{"compound": "MnNi7", "space_group": "Fm-3m, #225", "system": "(001) biaxial strain, ε_∥ = -2.25%, ε_⊥ = 0", "method": "r²SCAN", "frequency of the lowest Γ-point optical mode (negative values denote imaginary frequencies) [1/cm]": 146.8}
{"compound": "rock-salt InN", "space_group": "Fm-3m", "system": "-0.8% biaxial strain in the (110) plane", "method": "HSE06", "frequency of the lowest Γ-point optical mode (negative values denote imaginary frequencies) [1/cm]": 282.3}
{"compound": "Cd4MgSeTe4", "space_group": "R3m, #160", "method": "PET-OMat-S (machine-learned potential)", "frequency of the lowest Γ-point optical mode (negative values denote imaginary frequencies) [1/cm]": 19.93}
{"compound": "Ga4Te3Se", "space_group": "Pm, #6", "system": "applied [100]–[010] shear of +3%", "method": "rVV10", "frequency of the lowest Γ-point optical mode (negative values denote imaginary frequencies) [1/cm]": 44.94}
{"compound": "Zn5S2Se2Te", "space_group": "I-4m2", "method": "r²SCAN", "frequency of the lowest Γ-point optical mode (negative values denote imaginary frequencies) [1/cm]": 50.07, "mean κ_lat (T = 300 K) [W m⁻¹ K⁻¹]": 10.90, "lattice contribution to the thermal conductivity normal to the c axis at room temperature [W m⁻¹ K⁻¹]": 12.73, "mean κ_lat of the monoisotopic crystal at room temperature [W m⁻¹ K⁻¹]": 11.36}
{"compound": "V2W", "space_group": "I4/mmm, #139", "system": "at the lattice parameters of Ta2W", "method": "PBEsol", "frequency of the lowest Γ-point optical mode (negative values denote imaginary frequencies) [1/cm]": 149.0}
{"compound": "Ti4Cr", "space_group": "I4/m, #87", "method": "r²SCAN", "frequency of the lowest Γ-point optical mode (negative values denote imaginary frequencies) [1/cm]": 54.36}
{"compound": "AgNCO", "space_group": "Cmcm, #63", "method": "r2SCAN+D3(BJ)", "frequency of the lowest Γ-point optical mode (negative values denote imaginary frequencies) [1/cm]": 21.68}